Calculated properties

HISS+SOC run on Ge5S2Se2Te (Cm), (010) surface, 7.8 Å film finished: calculated energy band gap = 1.44 eV
HSE12s run on monoclinic CrFeSb₄ (P2/m) finished: calculated energy band gap = 0.00 eV